{"formula": "cubic GeHfO6Sr2", "sg": "Fm-3m, #225", "xc": "DFT-PBE", "remark": "doubtful", "hole effective mass mh* harmonically averaged over directions [m_e]": 1.213}
{"formula": "trigonal MoTe4W", "sg": "P-3m1, #164", "xc": "DFT (LDA)", "remark": "doubtful", "hole effective mass mh* harmonically averaged over directions [m_e]": 0.567}